DFT-PBE predicts that cadmium-site indium (In_{Cd}) in CdPtF6 (R-3, No. 148) (1-in-4 replacement) has a lattice parameter along the a axis of 5.364 Å, a length of lattice vector c of 14.64 Å, an average of the 6 shortest interatomic distances from the doping site of 2.133 Å and a per-atom volume change ΔV/V0 of 1.638 %. DFT-PBE predicts that Mg3Cd3TeS5 (P31m, No. 157) has an electron effective mass m* of 0.18 m0. DFT-PBEsol gives the (11-20) surface of ordered AlP0.6As0.4 (R3m, No. 160) (7.9 Å thick film) an ionization potential (IP) of 5.60 eV. DFT-PBEsol predicts that oxygen-site fluorine (F_{O}) (site 1 of 4) in Mg4TiSiO8 (P3m1, No. 156) (12.5% F substitution) has a lattice parameter along the a axis of 5.978 Å, a length of lattice vector c of 5.012 Å, an average of the 4 shortest interatomic distances from the doping site of 2.008 Å and a per-atom volume change ΔV/V0 of 1.796 %. SevenNet-0 (machine-learned potential) predicts that oxygen-site fluorine (F_{O}) (site 3 of 6) in Mg2CdZn3O6 (P3m1, No. 156) (1-in-18 replacement) has a substitution energy of -0.31 eV. DFT-PBE predicts that a neutral Al-on-Sb antisite (next to 1 Al and 3 Ga) in Ga5AlSb6 (P2) (24-atom cell, from the pure elements) (remark: doubtful: it includes the strain energy of another functional's geometry) has a formation energy of 1.49 eV. DFT (LDA) gives the (010) surface of Mo2AsP (Pmc21) (12.8 Å film) a WF of 3.82 eV. DFT-PBE gives the (110) surface of HfPtS2Se2 (Imm2) (10.6 Å film) an ionization potential (IP) of 5.60 eV.